Simulation summary

Calculations on K1 Mn1 O2 (P2$_{1}$/m, #11) with r²SCAN+U yield a volume of 14.8 Å³/atom.

With r²SCAN+U, we obtain for Co2 Mn3 O24 P6 Sn1 (P1, #1) a volume of 12.0 Å³/atom.

Calculations on Ac1 Cu1 La1 S4 (P2$_{1}$/m, #11) with DFT (r2SCAN) yield a volume of 23.0 Å³/atom.

With DFT (r2SCAN), we obtain for Er3 Ga9 Pt2 (Immm, #71) a volume of 17.9 Å³/atom.

With DFT (r2SCAN), we obtain for SrCa3La2Sb2O12 (P1) a volume of 13.9 Å³/atom.

With DFT (r2SCAN), we obtain for Sr8RhSi2O14 (C2) a volume of 14.5 Å³/atom.

Calculations on Ba2 Ge1 N1 (Pnma, #62) with r²SCAN+rVV10 yield a volume of 27.5 Å³/atom.

Calculations on B4 Hg1 O7 (Pmn2$_{1}$, #31) with DFT (r2SCAN) yield a volume of 8.2 Å³/atom.

Calculations on Am3 Si4 (Immm, #71) with DFT (r2SCAN) yield a volume of 21.8 Å³/atom.

With DFT (r2SCAN), we obtain for C1 Hf2 Ni1 (Cmcm, #63) a volume of 14.4 Å³/atom.

Calculations on Fe1 Ge4 Ni3 Y2 (P$\bar{4}$m2, #115) with DFT (r2SCAN) yield a volume of 16.0 Å³/atom.

With r²SCAN+rVV10, we obtain for Cd2 Mn1 Se3 (Cc, #9) a volume of 27.1 Å³/atom.

With DFT (r2SCAN), we obtain for B4 Lu1 Nb1 (P6/mmm, #191) a volume of 10.0 Å³/atom.

Calculations on Rb2Ce2Fe4O9 (Cmmm) with r²SCAN+U yield a volume of 14.3 Å³/atom.

With DFT (r2SCAN), we obtain for AgInSn (Cm) a volume of 24.1 Å³/atom.

Calculations on Nb1 O6 Pr1 Ra2 (C2/m, #12) with DFT (r2SCAN) yield a volume of 16.6 Å³/atom.

With r²SCAN+rVV10, we obtain for BiInSeS2 (P21/m) a volume of 26.1 Å³/atom.

With DFT (r2SCAN), we obtain for Ba2 In2 Zn3 (C2/m, #12) a volume of 29.7 Å³/atom.

With r²SCAN+rVV10, we obtain for Cs1 Te8 Y5 (C2/m, #12) a volume of 36.6 Å³/atom.

Calculations on Co1 Hf2 Zr1 (Pnma, #62) with DFT (r2SCAN) yield a volume of 19.6 Å³/atom.

With r²SCAN+U+rVV10, we obtain for I4 K2 Mn1 (P2$_{1}$/m, #11) a volume of 41.0 Å³/atom.

With DFT (r2SCAN), we obtain for Zr2Co2Si (C2/c) a volume of 15.2 Å³/atom.

Calculations on CaCePd2P2 (P-3m1) with DFT (r2SCAN) yield a volume of 19.9 Å³/atom.

With r²SCAN+rVV10, we obtain for C$_{8}$H$_{10}$N$_{4}$O$_{5}$ (P$\bar{1}$, #2) a volume of 9.0 Å³/atom.